We ran r2SCAN on Sc$_{4}$Rh$_{2}$AuCu(10-10) surface in R-3m (6.6 Å thick film) and found that its work function Φ is 3.42 eV. We ran SCAN+rVV10 on an Y atom occupying a Nb lattice site in A15 Nb$_{3}$Pt (sublattice concentration 1/24) (remark: doubtful: it includes the strain energy of another functional's geometry) and found that its substitution energy E$_{sub}$ is 0.76 eV. We ran r2SCAN on the (11-20) surface of Au4In2Sb in R-3m (3.6 Å film) and found that its average DOS within approximately ±0.2 eV of the Fermi level is 0.460 states/eV per atom. When the neutral C self-interstitial in ordered Hf$_{0.5}$Ti$_{0.5}$C in P4/nmm (32-atom simulation cell, with respect to the elemental phases) is calculated with r2SCAN, the E$_{form}$ is 3.09 eV. We ran r2SCAN on a Ti atom occupying a Sr lattice site (10-fold site) in palmierite-type strontium orthovanadate (sublattice concentration 1/6) and found that its total spin magnetic moment of the cell is 2 μB and its largest single-site spin moment (m$_{max}$) is 1.372 μB. We ran HSE06 on SrAuCuGe$_{2}$(100) surface in I-4m2 (4.3 Å thick film) and found that its work function Φ is 3.62 eV. When an Al atom occupying a Pt lattice site in Sr$_{6}$RhPt in P-31c (sublattice concentration 1/4) is calculated with PBEsol, the substitution energy E$_{sub}$ is 2.31 eV. We ran r2SCANh on Ba$_{2}$UMnO$_{6}$ in Fm-3m and found that its largest single-site spin moment (m$_{max}$) is 4.392 μB. When Sc$_{2}$InN(001) surface in Cmcm (4.5 Å thick film) is calculated with HSE12 (remark: doubtful: it includes the strain energy of another functional's geometry), the surface energy per unit area is 1.09 J/m². When MgZrAg in P4/nmm is calculated with LDA, the average DOS within approximately ±0.2 eV of the Fermi level is 0.411 states/eV per atom. When a neutral Si-on-C antisite (next to 4 Si) in TiSi4C5 in I-4 (40-atom cell, from the pure elements) is calculated with r2SCAN+D3(BJ), the E$_{form}$ is 3.14 eV. We ran PBEsol on an As atom occupying a Si lattice site (site 4 of 4) in Co$_{5}$Ni$_{3}$Si$_{4}$ in Pm (sublattice concentration 1/8) and found that its substitution energy E$_{sub}$ is 1.11 eV. We ran PBEsol+DMFT on a (100) film of KMnF3 (about 9 Å thick) (remark: not the ground state) and found that its calculated VBM–CBM gap is 5.88 eV. When Ti$_{2}$TaCu$_{6}$ in P6/mmm is calculated with r2SCAN, the a-axis lattice constant is 7.313 Å, the cell parameter along the c axis is 2.558 Å, the ρ is 9.221 g cm⁻³, the avg. NN distance r$_{NN}$ is 2.464 Å and the shortest interatomic distance is 2.417 Å. We ran HSE06 on Sc$_{3}$AlAs$_{4}$S$_{16}$ in I-4 and found that its formation energy from the elements is -0.68 eV atom⁻¹. We ran rVV10 on SrThBr6 in Pmma and found that its cell volume per atom is 30.4 Å³/atom.